Simulation summary

transition-state theory on ωB97M(2)//PBE0-D3(BJ) run on gas-phase reaction Ta(NEt)(OiPr)3 → Ta(NEt)(OH)(OiPr)2 + propene (remark: not checked against measurements) finished: log10 k∞ (s⁻¹) at 200 °C = -14.6, log10 k∞ (s⁻¹) at 300 °C = -9.6, log10 k∞ (s⁻¹) at 400 °C = -6.1
transition-state theory on r2SCAN-D4//PBE0-D3(BJ) run on gas-phase reaction ZrCl3(NHMe) → ZrHCl3 + HN=CH2 (remark: not checked against measurements; the saddle lies below the separated products) finished: log10 k∞ (s⁻¹) at 200 °C = -9.6, log10 k∞ (s⁻¹) at 300 °C = -4.8, log10 k∞ (s⁻¹) at 400 °C = -1.7
transition-state theory on r2SCAN-D4//PBE0-D3(BJ) run on gas-phase reaction SeH(NH2) → Se + NH3 (remark: not checked against measurements; the products need a change of spin) finished: log10 k∞ (s⁻¹) at 200 °C = -3.2, log10 k∞ (s⁻¹) at 300 °C = -0.3, log10 k∞ (s⁻¹) at 400 °C = 1.7
transition-state theory on r2SCAN-D4//PBE0-D3(BJ) run on gas-phase reaction SiCl3(OiPr) → SiCl3(OH) + propene (remark: not checked against measurements) finished: log10 k∞ (s⁻¹) at 200 °C = -8.6, log10 k∞ (s⁻¹) at 300 °C = -4.7, log10 k∞ (s⁻¹) at 400 °C = -1.9
transition-state theory on ωB97M(2)//PBE0-D3(BJ) run on gas-phase reaction ZrCp(OiPr)3 → ZrCp(OH)(OiPr)2 + propene (remark: not checked against measurements) finished: log10 k∞ (s⁻¹) at 200 °C = -16.3, log10 k∞ (s⁻¹) at 300 °C = -11.1, log10 k∞ (s⁻¹) at 400 °C = -7.5
transition-state theory on CCSD(T)//PBE0-D3(BJ) run on gas-phase reaction GeH3(NHtBu) → GeH2 + tBuNH2 (remark: not checked against measurements) finished: log10 k∞ (s⁻¹) at 200 °C = -11.7, log10 k∞ (s⁻¹) at 300 °C = -7.3, log10 k∞ (s⁻¹) at 400 °C = -4.2
transition-state theory on PBE0-D3(BJ) run on gas-phase reaction Cu(OMe) → CuH + HCHO (remark: not checked against measurements) finished: log10 k∞ (s⁻¹) at 200 °C = 1.0, log10 k∞ (s⁻¹) at 300 °C = 3.1, log10 k∞ (s⁻¹) at 400 °C = 4.6
transition-state theory on PBE0-D3(BJ) run on the gas-phase reaction TaF4(NiPr2) → TaF4(NHiPr) + propene (remark: not checked against measurements) finished: log10 k∞ (s⁻¹) at 200 °C = -12.8, log10 k∞ (s⁻¹) at 300 °C = -8.2, log10 k∞ (s⁻¹) at 400 °C = -4.8
transition-state theory on r2SCAN-D4//PBE0-D3(BJ) run on the gas-phase reaction PH2(iBu) → PH + isobutane (remark: not checked against measurements; the program warned about an electronic state; the products need a change of spin) finished: log10 k∞ (s⁻¹) at 200 °C = -14.4, log10 k∞ (s⁻¹) at 300 °C = -9.5, log10 k∞ (s⁻¹) at 400 °C = -6.1
transition-state theory on r2SCAN-D4//PBE0-D3(BJ) run on the gas-phase reaction SiEtCl3 → SiHCl3 + C2H4 (remark: not checked against measurements) finished: log10 k∞ (s⁻¹) at 200 °C = -24.7, log10 k∞ (s⁻¹) at 300 °C = -18.2, log10 k∞ (s⁻¹) at 400 °C = -13.6
transition-state theory on PBE0-D3(BJ) run on the gas-phase reaction InH2(OSiMe3) → InH + SiMe3(OH) (remark: not checked against measurements) finished: log10 k∞ (s⁻¹) at 200 °C = -5.9, log10 k∞ (s⁻¹) at 300 °C = -2.5, log10 k∞ (s⁻¹) at 400 °C = 0.0
transition-state theory on CCSD(T)//PBE0-D3(BJ) run on the gas-phase reaction Ti(NMe2)3(O2CH) → TiH(NMe2)3 + CO2 (remark: not checked against measurements) finished: log10 k∞ (s⁻¹) at 200 °C = -6.9, log10 k∞ (s⁻¹) at 300 °C = -3.4, log10 k∞ (s⁻¹) at 400 °C = -0.8
transition-state theory on PBE0-D3(BJ) run on gas-phase reaction In(NMe2) → InH + MeN=CH2 (remark: not checked against measurements; the saddle lies below the separated products) finished: log10 k∞ (s⁻¹) at 200 °C = -1.2, log10 k∞ (s⁻¹) at 300 °C = 1.5, log10 k∞ (s⁻¹) at 400 °C = 3.3
transition-state theory on ωB97M-V//PBE0-D3(BJ) run on gas-phase reaction W(OMe)5 → WH(OMe)4 + HCHO (remark: not checked against measurements; the functionals disagree widely) finished: log10 k∞ (s⁻¹) at 200 °C = -10.5, log10 k∞ (s⁻¹) at 300 °C = -6.4, log10 k∞ (s⁻¹) at 400 °C = -3.5
transition-state theory on PBE0-D3(BJ) run on gas-phase reaction SiCl3(NHMe) → SiHCl3 + HN=CH2 (remark: not checked against measurements) finished: log10 k∞ (s⁻¹) at 200 °C = -23.8, log10 k∞ (s⁻¹) at 300 °C = -17.4, log10 k∞ (s⁻¹) at 400 °C = -12.9
transition-state theory on PBE0-D3(BJ) run on gas-phase reaction Ag(NEt2) → Ag(NHEt) + C2H4 (remark: not checked against measurements) finished: log10 k∞ (s⁻¹) at 200 °C = -8.7, log10 k∞ (s⁻¹) at 300 °C = -4.8, log10 k∞ (s⁻¹) at 400 °C = -2.0
transition-state theory on ωB97M-V//PBE0-D3(BJ) run on gas-phase reaction Sn(iPr)4 → SnH(iPr)3 + propene (remark: not checked against measurements) finished: log10 k∞ (s⁻¹) at 200 °C = -21.6, log10 k∞ (s⁻¹) at 300 °C = -15.5, log10 k∞ (s⁻¹) at 400 °C = -11.1
transition-state theory on CCSD(T)//PBE0-D3(BJ) run on the gas-phase reaction Si(OMe)3(OEt) → Si(OH)(OMe)3 + C2H4 (remark: not checked against measurements) finished: log10 k∞ (s⁻¹) at 200 °C = -16.2, log10 k∞ (s⁻¹) at 300 °C = -11.0, log10 k∞ (s⁻¹) at 400 °C = -7.3
transition-state theory on ωB97M-V//PBE0-D3(BJ) run on gas-phase reaction SnH3(NHMe) → SnH4 + HN=CH2 (remark: not checked against measurements) finished: log10 k∞ (s⁻¹) at 200 °C = -17.5, log10 k∞ (s⁻¹) at 300 °C = -12.2, log10 k∞ (s⁻¹) at 400 °C = -8.5
transition-state theory on ωB97M-V//PBE0-D3(BJ) run on the gas-phase reaction Si(NEtMe)4 → SiH(NEtMe)3 + MeN=CHMe (remark: not checked against measurements) finished: log10 k∞ (s⁻¹) at 200 °C = -22.7, log10 k∞ (s⁻¹) at 300 °C = -16.4, log10 k∞ (s⁻¹) at 400 °C = -12.0
transition-state theory on r2SCAN-D4//PBE0-D3(BJ) run on gas-phase reaction BH2(NH2) → BH + NH3 (remark: not checked against measurements; the saddle lies below the separated products; the program warned about an electronic state) finished: log10 k∞ (s⁻¹) at 200 °C = -39.4, log10 k∞ (s⁻¹) at 300 °C = -29.5, log10 k∞ (s⁻¹) at 400 °C = -22.6
transition-state theory on ωB97M(2)//PBE0-D3(BJ) run on gas-phase reaction S(OiPr)2 → S(OH)(OiPr) + propene (remark: not checked against measurements) finished: log10 k∞ (s⁻¹) at 200 °C = -12.1, log10 k∞ (s⁻¹) at 300 °C = -7.5, log10 k∞ (s⁻¹) at 400 °C = -4.2
transition-state theory on PBE0-D3(BJ) run on gas-phase reaction ReO3(OiPr) → ReO3H + Me2CO (remark: not checked against measurements) finished: log10 k∞ (s⁻¹) at 200 °C = -10.3, log10 k∞ (s⁻¹) at 300 °C = -6.3, log10 k∞ (s⁻¹) at 400 °C = -3.4
transition-state theory on ωB97M(2)//PBE0-D3(BJ) run on gas-phase reaction SbH2(NEt2) → SbH + HNEt2 (remark: not checked against measurements; the products need a change of spin) finished: log10 k∞ (s⁻¹) at 200 °C = -4.9, log10 k∞ (s⁻¹) at 300 °C = -1.8, log10 k∞ (s⁻¹) at 400 °C = 0.5
transition-state theory on ωB97M(2)//PBE0-D3(BJ) run on gas-phase reaction S(OtBu)2 → S(OH)(OtBu) + Me2C=CH2 (remark: not checked against measurements) finished: log10 k∞ (s⁻¹) at 200 °C = -10.5, log10 k∞ (s⁻¹) at 300 °C = -6.2, log10 k∞ (s⁻¹) at 400 °C = -3.1
transition-state theory on ωB97M(2)//ωB97M-V run on gas-phase reaction MoHBr3 → MoBr2 + HBr (remark: not checked against measurements; the products need a change of spin) finished: log10 k∞ (s⁻¹) at 200 °C = -14.1, log10 k∞ (s⁻¹) at 300 °C = -9.1, log10 k∞ (s⁻¹) at 400 °C = -5.6
transition-state theory on ωB97M(2)//PBE0-D3(BJ) run on gas-phase reaction SiF3(NHEt) → SiHF3 + HN=CHMe (remark: not checked against measurements) finished: log10 k∞ (s⁻¹) at 200 °C = -21.6, log10 k∞ (s⁻¹) at 300 °C = -15.6, log10 k∞ (s⁻¹) at 400 °C = -11.3
transition-state theory on r2SCAN-D4//PBE0-D3(BJ) run on the gas-phase reaction BiH2(NiPr2) → BiH3 + iPrN=CMe2 (remark: not checked against measurements) finished: log10 k∞ (s⁻¹) at 200 °C = -10.3, log10 k∞ (s⁻¹) at 300 °C = -6.1, log10 k∞ (s⁻¹) at 400 °C = -3.2
transition-state theory on CCSD(T)//PBE0-D3(BJ) run on gas-phase reaction Ga(NEtMe)3 → Ga(NHMe)(NEtMe)2 + C2H4 (remark: not checked against measurements) finished: log10 k∞ (s⁻¹) at 200 °C = -16.5, log10 k∞ (s⁻¹) at 300 °C = -11.3, log10 k∞ (s⁻¹) at 400 °C = -7.6
transition-state theory on ωB97M(2)//PBE0-D3(BJ) run on gas-phase reaction SeHEt → SeH2 + C2H4 (remark: not checked against measurements) finished: log10 k∞ (s⁻¹) at 200 °C = -16.8, log10 k∞ (s⁻¹) at 300 °C = -11.5, log10 k∞ (s⁻¹) at 400 °C = -7.8
transition-state theory on PBE0-D3(BJ) run on gas-phase reaction GeH3(OtBu) → GeH3(OH) + Me2C=CH2 (remark: not checked against measurements) finished: log10 k∞ (s⁻¹) at 200 °C = -11.8, log10 k∞ (s⁻¹) at 300 °C = -7.3, log10 k∞ (s⁻¹) at 400 °C = -4.2
transition-state theory on CCSD(T)//PBE0-D3(BJ) run on gas-phase reaction SiH3(nBu) → SiH4 + C4H8, C4H8: 1-butene (remark: not checked against measurements) finished: log10 k∞ (s⁻¹) at 200 °C = -22.4, log10 k∞ (s⁻¹) at 300 °C = -16.2, log10 k∞ (s⁻¹) at 400 °C = -11.9